[rev-vdW-DF2//r2SCAN+rVV10] bare (111) face of copper, reaction Hf(NMe2)4 → C8H23HfN4* + H* (by C-H scission; Hf(NMe2)4 = tetrakis(dimethylamido)hafnium) at a full inhibitor layer of butyltrihydroxysilane (bound by Si(nBu)(OH)3 → SiC4H11O3* + ½ H2; 5.4 per nm²), less one molecule per cell,, 1.48 nm² cell (remark: not checked against measurements; from a constrained structure, not a true saddle; the inhibitors move aside, over an unknown barrier; the reference layer relaxed to a lower form): apparent activation energy relative to the separated reactants = 2.98 eV, energy barrier with respect to the adsorbed state = 3.48 eV